{"compound": "amorphous InGaZnO4", "system": "O atom (neighbours Zn at 1.94 Å (which has 4 O), In at 2.07 Å (6 O), In at 2.18 Å (6 O), In at 2.34 Å (6 O); 3.59 Å from the defect) at an O vacancy (charge +2; the missing O was bonded to 2 Ga and 1 Zn; nearest metals Zn at 1.9 Å, Ga at 2.1 Å, Ga at 2.7 Å, In at 3.6 Å and Ga at 3.8 Å), 1 eV broadening, energy scale calibrated to ZnO's measured peak", "method": "LAK with a full core hole on r2SCAN geometries", "remark": "such values missed their lab check; a learned potential made the glass; includes a lasting rearrangement of the glass", "oxygen K-edge photoabsorption onset (defined by σ reaching 0.25 Mb) [eV]": 531.64, "O K-edge XAS centroid (528–548 eV) [eV]": 538.60, "location of the 1st of 4 maxima in the O K-edge absorption cross-section [eV]": 533.5, "absorption peak position E_peak at the O K edge (peak 2 of 4) [eV]": 537.5, "energy of the 3rd of 4 peaks in the O K-edge XAS spectrum [eV]": 540.4, "O K-edge XAS peak position (4th of 4 peaks) [eV]": 546.5}
{"compound": "amorphous In-Zn oxide (In:Zn = 1:3)", "system": "O atom (neighbours Zn at 1.89 Å (which has 4 O), Zn at 1.90 Å (4 O), Zn at 1.93 Å (4 O)), defect-free, quenched sample 3, 1 eV broadening, energy scale calibrated to ZnO's measured peak", "method": "r2SCAN with half a core hole", "remark": "such values missed their lab check; a learned potential made the glass", "oxygen K-edge photoabsorption onset (defined by σ reaching 0.25 Mb) [eV]": 531.34, "O K-edge XAS centroid (528–548 eV) [eV]": 538.61, "location of the 1st of 3 maxima in the O K-edge absorption cross-section [eV]": 536.2, "absorption peak position E_peak at the O K edge (peak 2 of 3) [eV]": 541.8, "energy of the 3rd of 3 peaks in the O K-edge XAS spectrum [eV]": 546.4}